Crystal, Symmetry, Theory, Result
VMoSi2Ge2, Aem2, DFT-r2SCAN, mean nearest-neighbour (NN) distance of silicon for a coordination number of 10 2.646 angstrom
Ta2Si3Ge, Amm2, DFT-r2SCAN, mean nearest-neighbour (NN) distance of silicon for a coordination number of 10 2.710 angstrom
Ni2Pt2Al5Si3, Fmm2, DFT-r2SCAN, mean nearest-neighbour (NN) distance of silicon for a coordination number of 10 2.683 angstrom
V3SiGe5, C2, DFT-r2SCAN, mean nearest-neighbour (NN) distance of silicon for a coordination number of 10 2.655 angstrom; mean nearest-neighbour (NN) distance of germanium for a coordination number of 10 2.671 angstrom
Ti2Si3Ge, C2, DFT-r2SCAN, mean nearest-neighbour (NN) distance of silicon for a coordination number of 10 2.695 angstrom; mean nearest-neighbour (NN) distance of germanium for a coordination number of 10 2.697 angstrom
Fe4Co4SiGe3, Pm, DFT-r2SCAN, mean nearest-neighbour (NN) distance of silicon for a coordination number of 10 2.492 angstrom; mean nearest-neighbour (NN) distance of germanium for a coordination number of 10 2.514 angstrom